{"formula": "tetragonal scheelite bismuth vanadium tetraoxide", "sg": "I4_1/a, #88", "case": "+1% [001] uniaxial strain", "xc": "DFT-PBEsol", "strain energy Es [meV/atom]": 0.469, "uniaxial stress (tension positive) [GPa]": 1.174}
{"formula": "tetragonal Ti2IrPtGe2", "sg": "P-4m2, #115", "xc": "MN12-L", "near-Fermi-level density of states (DOS, window half-width ≈ 0.4 eV) [states/eV per atom]": 0.843}
{"formula": "cubic Sc2GeSe4", "sg": "Fd-3m, #227", "xc": "DFT-PBEsol", "bulk modulus B [GPa]": 55}
{"formula": "rhombohedral TiW2Nb3C3", "sg": "R3, #146", "xc": "DFT-r2SCAN", "V/N [Å³ per atom]": 13.3}
{"formula": "hexagonal LaTeCl", "sg": "P6_3mc, #186", "xc": "LDA (VWN)", "directional harmonic mean hole mass ⟨1/mh*⟩⁻¹ [m0]": 1.462}
{"formula": "tetragonal TiRuIrSn", "sg": "I-4m2, #119", "xc": "DFT-PBEsol", "elastic constant C13 [GPa]": 178.7, "elastic constant C33 [GPa]": 345.2, "elastic constant C44 [GPa]": 100.6, "isotropically averaged Drude plasma energy [eV]": 4.473, "intraband plasma energy for polarisation parallel to the basal plane [eV]": 1.964, "c-axis Drude plasma frequency [eV]": 7.232}
{"formula": "Zr3GeO8", "sg": "P-43m", "xc": "PET-OMat-S+D3(BJ) (machine-learned potential)", "remark": "without LO-TO splitting", "maximum zone-center phonon frequency (no LO-TO splitting) [cm-1]": 723}
{"formula": "monoclinic Ta2RhAu3", "sg": "Pm, #6", "xc": "DFT-HSE06", "V/N [Å³ per atom]": 16.6}
{"formula": "Tl2SnZn2Te4", "sg": "C2/m", "xc": "DFT-r2SCAN", "remark": "without LO-TO splitting", "maximum zone-center phonon frequency (no LO-TO splitting) [cm-1]": 179}
{"formula": "orthorhombic W2Co", "sg": "Fmmm, #69", "xc": "SCAN", "near-Fermi-level density of states (DOS, window half-width ≈ 0.2 eV) [states/eV per atom]": 0.540, "average Fermi velocity [10⁵ m/s]": 4.737}
{"formula": "tetragonal CaAg3Ge", "sg": "P4mm, #99", "xc": "DFT-r2SCAN", "V/N [Å³ per atom]": 21.1}
{"formula": "monoclinic VW2N3", "sg": "Cm, #8", "xc": "PET-MAD-S 1.6 (machine-learned potential)", "bulk modulus B [GPa]": 325}